RPBE ΔSCF on r²SCAN+rVV10 geometries predicts that a C atom (in C2H5N; bonded to 2 H and N, and to Ir of the surface) of the adsorbed product of the step NMe2* → MeN=CH2* + H* (earlier: NMe2 is adsorbed alone) on bare Ir(111) (coverage 0.98 per nm²) (remark: its lab check passed, but had no case like this; the product may have lower forms) has a core-level C 1s binding energy (from the Fermi level, calibrated to one measured line) of 284.09 eV.

r2SCAN gives an In atom (bonded to 6 O; 2.63 Å from the defect) at interstitial H (charge -1; as a hydroxyl; nearest metals In at 2.5 Å, In at 2.6 Å, In at 2.8 Å, In at 2.8 Å and In at 3.0 Å) in amorphous In2O3 (remark: such values missed their lab check, which had only other elements; a learned potential made the glass; it may ionize in a larger cell; metals trap two of the electrons, and in HSE06 such forms are almost never as stable as charge +1; includes a lasting rearrangement of the glass) a quadrupole coupling C_Q of ¹¹⁵In of -207 MHz and a field-gradient asymmetry η of 0.81.

HSE06-D3(BJ)//r²SCAN+rVV10 predicts that the reaction O-WCl4* + AlEt3 → O-WEtCl3* + AlEt2Cl (ligand swap with a co-reactant; following O-H* + WCl5 → O-WCl4* + HCl; the grafted W is bonded to one O and one OH of the surface) on silanol-terminated SiO₂(101) in the α-cristobalite structure, α_OH = 4.9 OH/nm² (single silanols only) (1.63 nm² supercell) (remark: not checked against measurements) has an adsorption energy before reaction (negative if bound) of -1.35 eV, a reaction energy (from the separated reactants to the separated products) of -0.96 eV, a reaction energy (from the separated reactants to the separated products, at the best site found) of -0.94 eV, a reaction energy (from the separated reactants to the adsorbed products, before desorption) of -2.22 eV and a desorption energy of the gaseous product of 1.26 eV.

harmonic transition-state theory on rev-vdW-DF2 gives the reaction Ru(cymene)(chd)* → Ru(cyclo[CH2CHCHCHCHCH])(cymene)* + H* on Ru(0001) precovered with 5.0 O per nm² (1.59 nm² cell, chd: 1,3-cyclohexadiene, cymene: p-cymene) (remark: this method missed its lab check on clean surfaces' barriers; may be too fast, as any rise to the separated fragments isn't counted) a log10 of the forward rate constant in s⁻¹ (200 °C) of 5.5, a log10 of the forward rate constant in s⁻¹ (300 °C) of 6.8 and a log10 of the forward rate constant in s⁻¹ (400 °C) of 7.8.

PBEsol gives the Ga_Ge-Oᵢ associate in diamond-cubic germanium in Fd-3m, cubic (at the measured lattice, charge -1, C1 but nearly Cs symmetry, local vibrational mode: the highest of 2, an asymmetric Ge-O-Ge stretch) a harmonic wavenumber (64-site cell, one k-point) of 771 cm-1.

PBEsol predicts that the band of the antisymmetric deformation of CH3 bonded to O (2 modes per cell) at the reacting site before the step OMe* + H* → MeOH (earlier: MeOH dissociates at a bond to H) on Rh(111) (clean) (1.0 nm² surface cell) (remark: such values missed their lab check in r2SCAN+rVV10) has a harmonic wavenumber (intensity-weighted mean) of 1399 cm-1.

HSE06 on r²SCAN geometries gives F-43m GaP containing 7.7×10²⁰ cm⁻³ of Se_P defects (3.12% of P sites) (neutral dopants arranged periodically, fixed undoped r2SCAN cell, without spin-orbit interaction) (remark: this method missed its lab check) a calculated change in the band gap on doping (between the host-like band edges) of -0.038 eV.

rev-vdW-DF2 predicts that the N/W(100) penetration TS (1.2 N atoms per nm², between the lowest-energy site up to 2.15 Å below the surface and the lowest-energy site 2.15–4.3 Å below it) has a vibrational frequency of N in the fixed host (lower of two modes across the path) of 551 cm⁻¹ and a vibrational frequency of N in the fixed host (higher of two modes across the path) of 762 cm⁻¹.

r2SCAN predicts that interstitial Au in cubic Y2O3 in Ia-3 (in the lowest form on its migration path) (remark: not checked against measurements) has a relaxation volume (charge +1, Fermi level at the valence band top) of 15.6 Å³ and a relaxation volume (charge +1, Fermi level at the conduction band bottom) of 19.9 Å³.

HSE06 gives the Si_Al-Hᵢ associate in alpha-aluminum oxide (N↑ − N↓ equivalent to 1 μB at q = +1 and 0 μB at q = 0, higher-lying local minimum at q = +1) (remark: one charge is never the lowest (negative U); such values missed their lab check) an emission width at 0 K (hole capture at charge 0) of 0.85 eV.

r2SCAN gives a Ga atom (bonded to 5 O; 3.60 Å from the defect) at an O vacancy with one H 2.2 Å away (charge -1; as H on metal; the missing O was bonded to 3 Ga; the metals nearest to the vacant site are Ga at 1.5 Å, Ga at 1.6 Å, Ga at 2.2 Å, In at 3.2 Å and Ga at 3.4 Å) in amorphous In-Ga oxide (In:Ga = 1:5) (remark: such values missed their lab check; a learned potential made the glass; metals trap two of the electrons, and in HSE06 such forms are almost never as stable as charge +1; the sign means little, as η is near 1) a quadrupole coupling C_Q of ⁷¹Ga of -12.3 MHz and a field-gradient asymmetry η of 0.99.

r2SCAN predicts that Al on Hf's site next to La on Hf's site in monoclinic HfO2 in P21/c (charge -2) (remark: such values missed their lab check) has an initial-state O 1s binding-energy shift from the perfect crystal (one atom 4.3 Å from the defect's centre) of -0.64 eV.

r²SCAN+rVV10 gives zinc blende Al₀.₇₅Sc₀.₂₅N co-doped with 8.33% Mg and 8.33% Hf on the cation sites (relaxed lattice parameters and positions (zero stress), one Al₂₈Sc₁₂Hf₄Mg₄N₄₈ SQS, no configurational averaging) an effective coordination number of Al of 4.0, a mean bond length of Al of 1.914 Å, an effective coordination number of Sc of 3.9, a mean bond length of Sc of 2.070 Å, an effective coordination number of Mg of 4.0 and a mean bond length of Mg of 2.073 Å.

LDA on r²SCAN+rVV10 geometries gives a shorted metal/Al₀.₆₇Sc₀.₃₃N/metal structure ((0001)-oriented wurtzite film, Ru(0001) electrodes) (8 cation planes thick, ordered alloy with zigzag chains of the rarer cation, hcp Ru strained to fit the film, abrupt single-domain model, with 1/3 N removed for each outermost cation at its top interface) (remark: not checked against measurements) a difference between the polarities in the two interfaces' mean electron barrier (polarized up minus down) of -0.41 eV and an energy difference between the polarities (polarized up minus down) of 0.44 J/m².

r2SCAN gives an In atom (bonded to 6 O; 2.97 Å from the defect) at interstitial H (charge -1; as a hydroxyl; nearest metals Ga at 2.4 Å, In at 2.6 Å, In at 2.7 Å, In at 2.8 Å and In at 2.9 Å) in amorphous ternary oxide containing indium and gallium in a mole ratio of 3 to 1 (remark: not checked against measurements; a learned potential made the glass; metals trap two of the electrons, and in HSE06 such forms are almost never as stable as charge +1; includes a lasting rearrangement of the glass; without the cell's charged background, about 0.2 eV higher per unit of positive charge; with the core hole its sign may differ) an initial-state In 1s binding-energy shift (relative to its element's mean in the defect-free film) of -0.15 eV and an initial-state In 1s binding-energy shift (relative to the same atom without the defect) of 0.14 eV.

LAK on r²SCAN geometries predicts that a Ga atom (bonded to 4 O; 2.95 Å from the defect) at an O vacancy (charge +2; the missing O was bonded to 2 Ga and 1 Zn; nearest metals Ga at 2.0 Å, Zn at 2.2 Å, Ga at 2.2 Å, Ga at 2.9 Å and Ga at 2.9 Å) in amorphous In-Ga-Zn-O (In:Ga:Zn = 1:3:2) (remark: such values missed their lab check; a learned potential made the glass) has a quadrupole coupling C_Q of ⁷¹Ga of 23.1 MHz.

r²SCAN+rVV10 gives a shorted capacitor of wurtzite Al0.67Sc0.33N (0001) between Mo(110) electrodes (8 cation planes thick, ordered alloy with zigzag chains of the rarer cation, bcc Mo strained to fit the film, single domain, with 1/3 F added for each outermost cation at its top interface, polarized toward the top interface, at the interface that the polarization points away from) (remark: not checked against measurements) an areal density of contacts from the film's N to the electrode's Mo of 19.3 per nm², a shortest length of contacts from the film's N to the electrode's Mo of 2.06 Å, a mean length of contacts from the film's N to the electrode's Mo of 2.33 Å, an areal density of contacts from the film's Al to the electrode's Mo of 13.3 per nm², a shortest length of contacts from the film's Al to the electrode's Mo of 2.66 Å and a mean length of contacts from the film's Al to the electrode's Mo of 2.92 Å.

ωB97X-D3(BJ) gives the complex of Hf(CH₃O)₃Cl with SiH₂ClOCH₃ formed when Hf(CH₃O)₄ and SiH₂Cl₂ exchange ligands in the gas phase (spin-zero state) an entropy at 298 K and 1 bar relative to the separated reactants of -191.8 J/(mol K), a O-Si distance (additional bond between the two reactants) of 1.93 Å, a O-Si Mayer bond order (additional bond between the two reactants) of 0.50 and a total Hirshfeld charge on the first reactant's atoms of 0.31 e.

CCSD(T)//ωB97X-D3(BJ) predicts that the gas-phase dissociative ionization e⁻ + Ga(SiCl3)Cl2 → GaCl2⁺ + SiCl3 + 2 e⁻ (remark: not checked against measurements) has a thermochemical threshold energy at 0 K of 11.04 eV.

r2SCAN predicts that the C_O-C_O associate in β-gallium(III) oxide (charge +1, at a 3-fold site of O, Ci symmetry, local vibrational mode: the only one, mainly a stretch of C-C) (remark: its lab check passed, but had no case like this) has an isotope shift of the harmonic wavenumber (¹³C in place of ¹²C at both of the defect's C) of -64.6 cm-1.

transition-state theory on PBEsol with r²SCAN+rVV10's prefactor gives a single Hf adatom at a B step (with a triangular microfacet) of Cu(111) (remark: the same calculation in r2SCAN+rVV10 missed its lab check on barriers; the adatom is metastable, as it's lower once it enters or rearranges the surface; only a scale, as the barrier is under 3 kT) a rate per path of hopping on the terrace (25 °C) of 1.8e+11 s⁻¹, a rate per path of hopping on the terrace (100 °C) of 2.8e+11 s⁻¹, a rate per path of hopping on the terrace (250 °C) of 4.6e+11 s⁻¹ and a rate per path of hopping on the terrace (400 °C) of 6.1e+11 s⁻¹.

HSE06//r²SCAN+rVV10 gives initially bare tetragonal SrTiO3(001), SrO-ended, after replacing 0.8 O per nm² by S (1.21 nm² supercell) a highest occupied level of the slab's upper half (relative to vacuum) of -4.94 eV and a lowest unoccupied level of the slab's upper half (relative to vacuum) of -1.85 eV.

HSE06 on r²SCAN geometries predicts that an H atom (of a hydroxyl; nearest O at 0.977 and 2.13 Å; its O has Ga at 2.06 Å (which has 5 O), In at 2.24 Å (4 O), In at 2.30 Å (5 O)) at interstitial H (charge -1; as a hydroxyl; nearest metals Ga at 2.6 Å, In at 2.7 Å, In at 2.9 Å, In at 2.9 Å and Ga at 2.9 Å) in amorphous ternary oxide containing indium and gallium in a mole ratio of 1 to 1 (remark: such values missed their lab check, which had only other elements; a learned potential made the glass; metals trap two of the electrons, and in HSE06 such forms are almost never as stable as charge +1) has a quadrupole coupling C_Q of ²H of 0.263 MHz and a field-gradient asymmetry η of 0.03.

r2SCAN gives C in fcc Au at the Σ = 11 symmetric tilt boundary, GB plane (113), rotation axis [1-10] (Γ = 1/0.71 atoms/nm²) (remark: only its sign was checked against measurements) a Rice-Wang change in the work of separation per solute atom (negative if embrittling) (solute at its most stable site on either fracture surface) of -0.68 eV and a change in the work of separation per area (solute at its most stable site on either fracture surface) of -0.15 J/m².

RPBE + harmonic transition-state theory on rescaled r²SCAN geometries and vibrations gives phosphorus diffusing interstitially in cubic rhodium aluminide (RhAl) in Pm-3m, cubic (at 1 bar P2, assuming a dilute solution and no compound formation) (remark: not checked against measurements; the small cell strains the interstitial, raising its energy; the small cell strains the saddle, raising its energy) a log10 of the permeability in atoms/(m s) (100 °C) of -50.2, a log10 of the permeability in atoms/(m s) (400 °C) of -19.9 and a log10 of the permeability in atoms/(m s) (800 °C) of -5.8.

HSE06 predicts that the point defect Se_N in beta-silicon nitride (charge -2, spin 1/2, on the N site with 3 Si at a mean 1.74 Å, about C1 symmetry, nucleus: Si with 3 N at 1.78 to 1.85 Å and 1 Si at 2.45 Å, 3.03 Å from the atom with the most spin) (remark: this charge is never the stable one; the isotropic part lacks core polarization) has a principal ²⁹Si hyperfine value (smallest in size) of 2.08 MHz, a principal ²⁹Si hyperfine value (middle in size) of 25.9 MHz and a principal ²⁹Si hyperfine value (largest in size) of 32.2 MHz.

ωB97M-V/SMD//B3LYP-D4 predicts that the second transition state in the aqueous cleavage of the Si-Si bond of Si(OH)3-Si(OH)3 (a cluster model of silicon) by OH⁻ (3 further explicit waters, etchant at 1 mol/L, associative path; at this point: Si-Si breaks) has a Si-Si Wiberg bond order (bond to the leaving group) of 0.37, an intrinsic atomic orbital charge on the central Si of 1.74 e and an intrinsic atomic orbital charge on the leaving Si of 1.03 e.

rev-vdW-DF2 on r²SCAN+rVV10 geometries predicts that the reaction Si-O + CH3OH → Si-OCH3 + H-O of one molecule with one Si-O bond in Si₃₀C₁₀O₅₅H₃₀ supercell representing OSG (SiCOH) with 1 terminal methyl per 3 Si (single reaction site picked for a low TS: breaking bond 1.62 Å, first shell of attacked Si 4 O, first shell of leaving O 2 Si, angle at leaving atom 122°) (remark: barely checked against measurements; the glass is a bond-switching model; probably about 0.2 eV too low, to judge by coupled cluster on molecules; a higher saddle may lie on the way) has a transition-state energy (relative to the free gas and the empty glass) of 0.54 eV and an activation barrier (from the molecule's lowest state beside the bond) of 1.12 eV.

r²SCAN+rVV10 gives layered hexagonal (held flat) Al0.75Sc0.25N with C on 2.08% of the anion sites and O on 2.08% of the anion sites (relaxed lattice parameters and positions (zero stress), one Al₃₆Sc₁₂CN₄₆O SQS, no configurational averaging) (remark: not checked against measurements) an energy relative to the wurtzite phase of 112.8 meV per formula unit.

TASK gives Ga on Si's site near the interface of pseudomorphic Si0.75Ge0.25 on Si(001) (2.1 Å deep in Si₀.₇₅Ge₀.₂₅, measured from interface 1, 4-fold coordinated by Si) (remark: one site in one model; shallow levels aren't counted) a stable charge across the gap of Si0.75Ge0.25 of -1 e.

RPBE + harmonic transition-state theory on rescaled r²SCAN geometries and vibrations predicts that argon diffusing interstitially in cubic platinum (Pt) in Fm-3m, cubic (Ar replacing Pt at rest, the Pt atom kicked out, gas reference Ar at 1 bar, dilute, no compounds formed) (remark: not checked against measurements; run without spin, though r2SCAN would give the crystal moments; the small cell strains the interstitial, raising its energy; the small cell strains the saddle, raising its energy; the barrier differs much at the rougher settings that chose the path; reaching this path from the most stable site may cost more) has a log10 of the permeability in atoms/(m s) (100 °C) of -135.9, a log10 of the permeability in atoms/(m s) (400 °C) of -68.4 and a log10 of the permeability in atoms/(m s) (800 °C) of -37.0.

r2SCAN gives a free-standing 1.43 nm thick (11-20) film of Cu2Al3 in P-3m1 (7 atomic layers) a relaxed interlayer spacing (layers 1 and 2 from the top) of 2.076 Å, a relaxed interlayer spacing (layers 2 and 3 from the top) of 2.079 Å and a relaxed interlayer spacing (layers 3 and 4 from the top) of 2.070 Å.